First-principles data

HISS predicts that a (110)-oriented film of Pd8ZnIn2 intermetallic (approximately 12 Å thick, indexed in the ordered unit cell, with Tl on the outermost In sites) has a calculated band gap of 0.0 eV. LDA gives the (101) surface of Sr2SbBr (I41/amd) (17.5 Å film) a calculated band gap of 1.0 eV. r²SCAN predicts that Ba5Ga intermetallic (P4/mmm) has a calculated band gap of 0.0 eV. LDA predicts that the (100) surface of Li2SnO3 (Cmc21) (10.1 Å film) has a calculated band gap of 2.2 eV. GGA-PBEsol gives the (100) surface of CaYSe2F (P4/nmm) (5.9 Å film) (remark: doubtful: so small a gap may close between the k-points) a calculated band gap of 0.1 eV. HSE06 predicts that the (010) surface of MgCdS2 (Pmc21) (21.1 Å film) has a calculated band gap of 3.2 eV. HSEsol gives TaNi6Cu5 intermetallic (P2/m) a calculated band gap of 0.0 eV. HSEsol predicts that ordered In0.4Al0.6P (C2) has a calculated band gap of 2.3 eV. GGA-PBEsol predicts that the (010) surface plane of Ag7Zn2Ga2 intermetallic (Imm2) (17.6 Å thick film) has a calculated band gap of 0.0 eV. HISS gives a two-dimensional crystal of Ga5InSe5S (Cm) (2 monolayers) a calculated band gap of 2.8 eV. HISS gives IrCo2 (P-6m2) (remark: not the ground state) a calculated band gap of 0.0 eV. GGA-PBEsol gives HfLaSbO6 (P312) a calculated band gap of 3.3 eV.